First-principles data

1. Ga2InCsCl8 (P-3, #147): r2SCAN+rVV10 band centre from the valence band top (filled shells, Ga 4s) -8.64 eV, electrons per atom (filled shells, Ga 4p) 1.5, electrons per atom (filled shells, Cl 3p) 5.4, band centre from the valence band top (filled shells, Cl 3p) -2.44 eV
2. PuK2Se3 (C2/m, #12): r2SCAN+rVV10 band centre from the valence band top (filled shells, Se 4p) -1.40 eV
3. Co2TlNaCl6 (C2/c, #15): r2SCAN+U+rVV10 band centre from the valence band top (filled shells, Cl 3p) -2.04 eV
4. Ag2CeCaCl8 (P2/m, #10): r2SCAN+rVV10 band centre from the valence band top (filled shells, Cl 3p) -2.82 eV
5. grumiplucite (HgBi2S4) (C2/m, #12): r2SCAN+rVV10 band centre from the valence band top (filled shells, S 3p) -2.22 eV
6. ThCuCsSe3 (Cmcm, #63): r2SCAN+rVV10 band centre from the valence band top (filled shells, Th 5f) -1.33 eV, electrons per atom (filled shells, Se 4p) 4.7, band centre from the valence band top (filled shells, Se 4p) -2.26 eV
7. BaAsSe2 (C2): r2SCAN+rVV10 band centre from the valence band top (filled shells, Se 4p) -1.93 eV
8. AgGdBaSeS2 (Cmcm, #63): r2SCAN+rVV10 band centre from the valence band top (filled shells, Gd 4f) -4.61 eV, electrons per atom (filled shells, Se 4p) 5.0, band centre from the valence band top (filled shells, Se 4p) -2.40 eV, electrons per atom (filled shells, S 3p) 5.0, band centre from the valence band top (filled shells, S 3p) -2.08 eV
9. NpHICl (R3m, #160): r2SCAN+rVV10 band centre from the valence band top (filled shells, I 5p) -2.57 eV, electrons per atom (filled shells, Cl 3p) 5.3, band centre from the valence band top (filled shells, Cl 3p) -4.54 eV
10. AgTl4K3Cl8 (R-3m, #166): r2SCAN+rVV10 band centre from the valence band top (filled shells, Ag 4d) -1.51 eV, electrons per atom (filled shells, Cl 3p) 5.6, band centre from the valence band top (filled shells, Cl 3p) -1.99 eV
11. PbCs6Br8 (R-3, #148): r2SCAN+rVV10 band centre from the valence band top (filled shells, Br 4p) -0.92 eV
12. SnZnTl2Te4 (I-42m, #121): r2SCAN+rVV10 band centre from the valence band top (filled shells, Sn 5s) -7.99 eV, electrons per atom (filled shells, Sn 5p) 2.3, electrons per atom (filled shells, Te 5s) 1.8, band centre from the valence band top (filled shells, Te 5s) -10.83 eV, electrons per atom (filled shells, Te 5p) 4.5, band centre from the valence band top (filled shells, Te 5p) -2.19 eV
13. marrite (PbAgAsS3): r2SCAN band centre from the valence band top (filled shells, As 4s) -10.65 eV, electrons per atom (filled shells, As 4p) 2.8, electrons per atom (filled shells, S 3p) 4.6, band centre from the valence band top (filled shells, S 3p) -2.72 eV
14. Rb2Tl3I5 (C2/m): r2SCAN+rVV10 band centre from the valence band top (filled shells, I 5p) -1.38 eV
15. SnCdTlCl5 (C2/c, #15): r2SCAN+rVV10 band centre from the valence band top (filled shells, Sn 5s) -4.54 eV, electrons per atom (filled shells, Sn 5p) 1.3, electrons per atom (filled shells, Cl 3p) 5.5, band centre from the valence band top (filled shells, Cl 3p) -2.73 eV
16. VGa2Br8 (C2/m, #12): r2SCAN+U+rVV10 band centre from the valence band top (filled shells, Br 4p) -2.65 eV